HSE06-D3(BJ) on r2SCAN+rVV10 geometries run on vdW heterobilayer (top layer SnS2, bottom layer ZrS2, 0° twist, AbC AbC stacking), sites lettered from the bottom, anions in capitals, strained to a common lattice (remark: not checked against measurements) finished: electrostatic potential step (vacuum above minus below) = -19.5 mV
rev-vdW-DF2 run on parallel bilayer of boron phosphide on WS2 in AbA Ca stacking, sites lettered from the bottom, anions in capitals, strained to a common lattice (remark: not checked against measurements) finished: electrostatic potential step (vacuum above minus below) = 167.1 mV, interlayer breathing mode of rigid layers = 51.5 cm-1
rev-vdW-DF2 run on a bilayer of WSSe (Se-W-S from the bottom) on MoSe2 in AbA AbA stacking, sites lettered from the bottom, anions in capitals, strained to a common lattice (remark: not checked against measurements) finished: electrostatic potential step (vacuum above minus below) = -688.9 mV
optB86b-vdW run on anti-aligned PtSe2 bilayer in the AbC AcB registry, at -4% biaxial strain, sites lettered from the bottom, anions in capitals (remark: not checked against measurements) finished: electrostatic potential step (vacuum above minus below) = 72.3 mV, interlayer shear mode of rigid layers = 16.3 cm-1, interlayer breathing mode of rigid layers = 24.0 cm-1, mean electrostatic potential at the upper layer's atoms minus the lower's = 60.8 mV
optB86b-vdW run on parallel bilayer of H-WTe2 on H-MoTe2 in AbA BcB stacking, sites lettered from the bottom, anions in capitals, strained to a common lattice (remark: not checked against measurements) finished: electrostatic potential step (vacuum above minus below) = -12.6 mV, interlayer shear mode of rigid layers = 14.8 cm-1, interlayer breathing mode of rigid layers = 23.1 cm-1
LDA run on a stack of α-In2Se3 (fourfold side down), α-In2Se3 (fourfold side down) and α-In2Se3 (fourfold side up) (bottom to top) in AbBcA BaAcB AcBbA stacking, sites lettered from the bottom, anions in capitals (remark: not checked against measurements; rough, as the gap is nearly or fully closed) finished: electrostatic potential step (vacuum above minus below) = -727.8 mV, out-of-plane 2D polarization (positive upward) = -6.444 pC/m
HSE06-D3(BJ) on r2SCAN+rVV10 geometries run on a parallel bilayer of CdI2-type ZnCl2 on H-MoTe2 in AbA CaB stacking, sites lettered from the bottom, anions in capitals, strained to a common lattice (remark: not checked against measurements) finished: electrostatic potential step (vacuum above minus below) = 133.5 mV
optB86b-vdW run on anti-aligned HfS2 bilayer in the AbC AcB registry, under a vertical pressure of 8 GPa, sites lettered from the bottom, anions in capitals (remark: not checked against measurements) finished: electrostatic potential step (vacuum above minus below) = 10.2 mV, interlayer shear mode of rigid layers = 28.4 cm-1, interlayer breathing mode of rigid layers = 65.2 cm-1, mean electrostatic potential at the upper layer's atoms minus the lower's = -2.0 mV